When a sheet of trigonal ZrAsBr in P3m1 (2-layer) is calculated with LDA (remark: doubtful), the ionization energy is 4.98 eV. When the (110) surface of L10 AuAg in P4/mmm (6.2 Å film) is calculated with MACE-MPA-0 (machine-learned potential), the surface energy is 0.83 J/m2. When a sheet of monoclinic Cd2ZnCl6 in C2/m (2-layer) is calculated with PBE+D3(BJ) (remark: doubtful), the hole mass (harmonic mean over directions) is 1.574 m_e. We ran r2SCAN on the (110) facet of tetragonal Ni2Cu3 in I4/mmm (film 3.5 angstroms in thickness) and found that its net moment is 0.27 μB/atom. When tetragonal ordered PbZr0.5Ti0.5O3 in P4mm is calculated with PW91, the energy of formation is -2.49 eV/atom. When In4Al3P5As2 in Cm is calculated with PBE, the calculated widest gap near the Fermi level is 0.888 eV and the calculated gap between filled and empty levels is 0.888 eV. We ran HSE06@PBE on the (11-20) facet of trigonal Cd2ZnS2Se in P3m1 (film 6.2 angstroms in thickness) and found that its calculated smallest direct gap is 2.661 eV. We ran optB88-vdW on MnFe3Ni12 in P4/mmm and found that its density of states within about 0.4 eV of the Fermi level is 0.899 states/eV per atom, its spin polarisation near the Fermi level is -39.74 % and its largest spin moment on one atom is 3.225 μB.